{"formula": "monoclinic La8PdAg2 intermetallic", "sg": "C2/m", "xc": "DFT (r2SCAN)", "elastic constant C44 [GPa]": 20.7, "elastic constant C55 [GPa]": 12.6, "elastic constant C66 [GPa]": 16.3, "elastic constant C15 [GPa]": 0.5, "elastic constant C25 [GPa]": 1.3, "elastic constant C35 [GPa]": -5.9}
{"formula": "Cu2CdSnSe3S", "sg": "Cm", "xc": "DFT (r2SCAN)", "elastic constant C11 [GPa]": 100, "elastic constant C12 [GPa]": 33.9, "elastic constant C13 [GPa]": 53.6, "elastic constant C22 [GPa]": 104, "elastic constant C23 [GPa]": 53.0, "elastic constant C33 [GPa]": 80.3}